First-principles data

* BiScTe3 (space group R3m, no. 160), Te_{Bi}: r2SCAN+rVV10 with HSE06 band edges (remark: further charges may be stable) (+/0) CTL above the VBM 0.38 eV, (+/0) CTL below the CBM 0.91 eV, (0/−) CTL above the VBM 0.57 eV, (0/−) CTL below the CBM 0.72 eV, (−/3−) CTL above the VBM 0.60 eV, (−/3−) CTL below the CBM 0.68 eV
* Sr2MnSb2 (space group Pnma), (101) surface, ending in 2 Sr over 2 Mn, 2 Sr, Sb, 2 Sb, 2 Sr, 2 Sb, Sr2Sb2, SrSb2 and MnSb3: r2SCAN+rVV10 surface LUMO depth below the bulk conduction band minimum 0.28 eV, tensile surface stress τ averaged over in-plane directions -0.1 N/m
* 1T-SiTe2 (space group P-3m1): r2SCAN+rVV10 Si–Te nearest-neighbor distance 2.71 Å
* Mg2Ge2As3P (space group C2, no. 5), (100) face, half a layer of As termination above MgGe: DFT (r2SCAN) occupied surface-state energy relative to the VBM 0.20 eV, surface LUMO depth below the bulk conduction band minimum 0.58 eV, tensile surface stress τ averaged over in-plane directions 1.1 N/m
* MgZnCoF6 (space group P-31c, no. 163), (10-10) face, ZnCoF4 termination above Mg2F4, from the bulk band edges: r2SCAN+U electron affinity χ 2.42 eV
* InGa2As3 (space group Cc, no. 9), V_{As}, 4a site at x = 0.36, y = 0.41, z = 0.11, growth conditions giving the lowest defect formation energy: r2SCAN+rVV10 with HSE06 band edges formation energy at the VBM for charge state +3 2.32 eV, formation energy at the VBM for charge state +1 1.59 eV, formation energy at the VBM for charge state 0 2.10 eV, formation energy at the VBM for charge state -1 2.69 eV, formation energy at the VBM for charge state -2 3.99 eV, formation energy at the VBM for charge state -3 5.33 eV
* Ca3MgI8 (space group R-3m, no. 166): r2SCAN+rVV10 electron affinity (EA) of a single layer 3.01 eV, out-of-plane distance between a layer's outermost nuclei 3.61 Å, layer strain upon isolation from the bulk 0.0 %, layer-to-layer distance in the crystal 6.99 Å, shortest interlayer contact 4.23 Å
* D019 Ni3Sn, (10-10) face, NiSn termination above 2 Ni: DFT (r2SCAN) E_surf 1.47 J m-2
* hexagonal La2O3, Ag_{i} migration, +1 charge state: RPA+ on r2SCAN's orbitals (remark: this method missed its lab check) diffusion barrier in the (0 0 1) plane 1.08 eV
* α-quartz SiO2 (space group P3221), C on Si's site next to interstitial F: hybrid DFT (HSE06) (remark: C_Si–F_i(+1) can rearrange into a lower defect; C_Si–F_i can rearrange into a lower defect; shallow levels aren't counted) maximum stable charge 1 e
* Ba2NiP (space group R3m, no. 160): r2SCAN+rVV10 out-of-plane distance between a layer's outermost nuclei 4.12 Å, layer strain upon isolation from the bulk 0.5 %, layer-to-layer distance in the crystal 8.66 Å, shortest interlayer contact 5.04 Å
* olivine-type MgAl2S4, (010) face, half a layer of AlS2 termination above MgAlS2, from the bulk band edges: hybrid DFT (HSE06) ionization potential 7.70 eV
* ZnSiAsP (space group I212121), Li on Zn's site, in the growth that favours it most: r2SCAN with HSE06 band edges formation energy at the VBM for charge state 0 1.19 eV, formation energy at the VBM for charge state -1 1.23 eV
* Rb2Bi2(SeO3)3F2 (space group Cm, no. 8), N_{O}, site 2a: 0.94 0 0.42: r2SCAN with HSE06 band edges N_unpaired (q = 0) 1, N_unpaired (q = -1) 0.00
* GeV4Se8 (space group I-4m2, no. 119), (110) face, 2 Se termination above 2 Se and 2 V: DFT (r2SCAN) site-projected magnetic moment of the outermost V atoms 1.64 Bohr magnetons
* CaZn(CO3)2 (space group R-3), Ca on Zn's site, in the growth that favours it most: r2SCAN with HSE06 band edges (remark: further charges may be stable) formation energy with the Fermi level at midgap 0.42 eV
* Pd5BiSe2 (space group I4/mmm, no. 139): r2SCAN+rVV10 energy per unit area required to peel a layer from the bulk 32.3 meV/Å^2, exfoliation energy E_exf 70 meV/atom, single-layer electronic density of states at the Fermi energy 0.45 per eV per atom, monolayer WF 4.88 eV, out-of-plane distance between a layer's outermost nuclei 6.62 Å
* CuGa2AsSe2 (space group I-4m2), V on Cu's site, in the growth that favours it most: r2SCAN with HSE06 band edges (remark: further charges may be stable) formation energy with the Fermi level at midgap 1.12 eV
* SrRhPt (space group Imma, no. 74), (001) face, half a layer of Pt termination above Sr: DFT (r2SCAN) WF 3.32 eV
* Si-I, B_{Si}–S_{Si} pair: DFT (r2SCAN) binding energy of the complex (B_{Si}^{-} + S_{Si}^{2+} → (B_{Si}–S_{Si})^{+}, positive if bound) 0.72 eV, binding energy of the complex (B_{Si}^{-} + S_{Si}^{+} → (B_{Si}–S_{Si})^{0}, positive if bound) 0.42 eV
* Mg0.875Zn0.125GeO3 (space group R-3, no. 148), disordered solid solution: DFT (r2SCAN) average Zn–O nearest-neighbor distance 2.14 Å, average Mg–O nearest-neighbor distance 2.10 Å
* K2S3 (space group Cmc21, no. 36), (010) face, S termination above 2 S, from the bulk band edges: r2SCAN+rVV10 electron affinity χ 3.28 eV
* Y3Cu3Sb4 (space group I-43d, no. 220), C_{Sb}, in the growth regime where the defect forms most readily: r2SCAN with HSE06 band edges formation energy with the Fermi level at midgap 4.48 eV
* Te4O9 (space group R-3, no. 148), (0001) face, 3 O termination above 3 Te, 3 O and 3 O: r2SCAN+rVV10 cleavage energy per unit area 33.2 meV/Å^2, tensile surface stress τ averaged over in-plane directions 0.1 N/m